Simulation summary

formula	space group	case	functional	result
Sr2PdGa3	P-6m2, No. 187	-	hybrid DFT (HSE06)	density of states within about 0.2 eV of the Fermi energy 0.488 states/eV per atom
UAuSb2	P4/nmm, No. 129	indium incorporated on the antimony sublattice (In_Sb) (8-fold site), 1/16 substitution	MACE-MPA-0 (machine-learned potential)	substitution energy 0.7 eV